Task: estimate the DFT (PBEsol) result for the (10-10) face of hexagonal GaNbC<sub>2</sub> (gallium niobium carbide) [P6<sub>3</sub>mc] (film thickness 8.9 Å).
Answer: electron affinity 3.0 eV

Task: estimate the DFT (PBEsol) result for orthorhombic PtNiGe<sub>2</sub> (platinum nickel germanide) [Pmc2<sub>1</sub>].
Answer: energy of formation -0.4 eV per atom